Simulation summary

formula & case & functional & result \\
\hline
the transition state of the gas-phase reaction Hf(CH3O)(MeCp)2(CH3) + HOSiH2OSiH2OH → Hf(OSiH2OSiH2OH)(CH3O)(MeCp)(CH3) + MeCpH & singlet path, step 2 of 2; path: direct proton transfer from the second OH; second reactant: a molecular model of a pair of neighbouring silanols; surface modeled: silica; MeCpH: 1-methylcyclopentadiene & ωB97X-D3(BJ) & d(Hf–C) for the bond broken by the reaction 4.62 angstrom; MBO of the Hf–C bond that breaks in the reaction 0.00; H-O distance (shorter bond that the reaction breaks) 1.21 Å; H-O Mayer bond order (shorter bond that the reaction breaks) 0.45; H-O distance (longer bond that the reaction breaks) 4.27 Å; H-O Mayer bond order (longer bond that the reaction breaks) 0.00 \\
the gas-phase reaction Hf(CH3O)(MeCp)2(CH3) + cyclo[OSiH2OSiH2OSiH2] → Hf(OSiH2OSiH2OSiH2CH3)(CH3O)(MeCp)2 & second reactant: a molecular model of a siloxane ring of three Si; surface modeled: silica & ωB97X-D3(BJ) & R_Hf–C (reacting bond in reactant 1) 2.27 angstrom; Mayer's bond order for the reacting hafnium-carbon bond in the first-listed reactant 1.07; Hirshfeld partial charge on the Hf atom of the first reactant 0.56 e; reacting Si-O bond distance in reactant 2 1.64 angstrom; second-reactant Mayer bond order for the Si–O bond that undergoes reaction 1.11; reaction-site Si charge in the second reactant from Hirshfeld population analysis 0.51 e \\